Simulation summary

A gold dopant on an indium site in InAs was studied in r2SCAN+rVV10 (remark: this charge state isn't settled), where its dNN(Au–As) at q = 0 equals 2.50 Å and its off-centre displacement of the Au atom at charge 0 equals 0.06 Å. Within DD-RSH-CAM, gold at an interstitial site in CuAu-I GaAlAs₂ (chemically ordered alloy) is found to have a dNN(Au–As) at q = +1 of 2.53 Å and a dNN(Au–As) at q = -1 of 2.42 Å.